DFT results

* an O vacancy with added S near the interface of amorphous Al2O3 on amorphous InGaZnO4, 0.2 Å into the amorphous InGaZnO4 from interface 1: TASK (remark: one site in one model; shallow levels aren't counted; the passivant doesn't stay bonded at the defect; includes a wider rearrangement of the stack; a more oxidized form may be more stable; its depth differs with its charge) lowest-formation-energy charge state with the Fermi level at the valence band edge of amorphous InGaZnO4 6 e